Simulation summary

According to LAK on r2SCAN geometries, an O atom (bonded to 1 Ga and 2 Zn; 3.57 Å from the defect) at interstitial H (charge +1; as a hydroxyl; nearest metals Zn at 2.4 Å, Zn at 2.5 Å, Zn at 2.6 Å, Zn at 3.2 Å and Zn at 3.2 Å) in amorphous oxide of Ga and Zn in the atomic ratio 1:2 (remark: such values missed their lab check; a learned potential made the glass) has an electric quadrupole coupling constant C_Q of the O-17 nucleus of -3.28 MHz.
According to DFT-PBEsol, the band of the O-H stretch of OH bonded to three Rh (one mode per cell) at the reacting site after the step H2O → OH* + H* (H2O dissociates at a bond to H) on bare Rh(111) surface (1.0 nm² cell) (remark: such values missed their lab check in r2SCAN+rVV10; the product may have lower forms) has a band position (harmonic approximation) of 3640 cm⁻¹.
At the transition-state theory on RPBE with r2SCAN+rVV10's prefactor level, the isolated Al adatom on Au(111) at an A step (square microfacet) (remark: the same calculation in r2SCAN+rVV10 missed its lab check on barriers; a lower site may have been missed; the adatom is metastable, as it's lower once it enters or rearranges the surface) shows a per-path rate constant for interlayer hopping down the step at 25 °C of 3.9e+10 s⁻¹ and a per-path rate constant for interlayer hopping down the step at 100 °C of 9.6e+10 s⁻¹.
According to DFT-r2SCAN, near-interfacial N_i defect in a SiO2/Si3N4 stack (1.2 Å into the amorphous SiO2 from interface 1, bonded to 1 N at charge +3, bonded to 3 Si at charge -3) (remark: one site in one model; its rebonding leaves an atom further out short of a bond; the defect moves or rebonds away from this site; not converged with the cell's size; its depth differs with its charge; the same calculation in HSE06 missed its lab check) has an effective Hubbard correlation energy U of the defect at charge +1 of 0.26 eV.